With r2SCAN+rVV10, we obtain for the band of the Si-O stretch of OH bonded to Si (mixed with the bend of OH bonded to Si; motion of the slab's own bonds; 5 modes per cell) at the reacting site before the step O-SiMe3* + AlMe3 → O-AlMe2* + SiMe4 (earlier: SiMe3(NMe2) binds at O-H and loses NMe2 as HNMe2) on hydroxylated α-cristobalite SiO2(101) (single silanols, 4.9 OH/nm²) (cell area 1.6 nm²) a mean length of the stretching bonds of 1.629 Å, a Cartesian force constant between the bond's two atoms (along the bond) of 26.4 eV/Å² and a share of the named motion in the band of 52 %.